Simulation summary

Task: estimate the PBEsol on HSE06 geometries result for the La_{Hf}–W_{Hf} center in monoclinic hafnium oxide (charge 0, spin 1/2, about C1 symmetry, nucleus: La with 7 O at 2.25 to 2.44 Å, part of the defect, 3.36 Å from the atom with the most spin) (remark: hardly checked against measurements for such a metal; the isotropic part lacks core polarization).
Answer: isotropic hyperfine constant a_iso of ¹³⁹La 15.8 MHz and axial component T of the ¹³⁹La A-tensor (A∥ = a_iso + 2T) 1.74 MHz

Q: What does PBEsol on HSE06 geometries give for Ge on La's site next to N on O's site in hexagonal La2O3 (P-3m1) (charge +3, spin 1/2, on the O site with 4 La at a mean 2.39 Å, about C1 symmetry, nucleus: La with 6 O at 2.29 to 2.76 Å and 1 N at 2.71 Å, 2.71 Å from the atom with the most spin) (remark: the isotropic part lacks core polarization)?
A: The isotropic hyperfine constant a_iso of ¹³⁹La is -3.40 MHz and the axial component T of the ¹³⁹La A-tensor (A∥ = a_iso + 2T) is 4.48 MHz.

Task: estimate the hybrid DFT (HSE06) result for the La_{Hf}–H_{i} center in ordered Hf0.5Zr0.5O2 (Pc) (polar orthorhombic phase, Hf and Zr in alternate (001) planes, charge +1, spin 1/2, about C1 symmetry, nucleus: La with 8 O at 2.30 to 2.94 Å and 1 H at 2.92 Å, part of the defect, 2.31 Å from the atom with the most spin) (remark: a lower, rearranged state exists; the isotropic part lacks core polarization).
Answer: isotropic hyperfine constant a_iso of ¹³⁹La 127 MHz and axial component T of the ¹³⁹La A-tensor (A∥ = a_iso + 2T) 48.3 MHz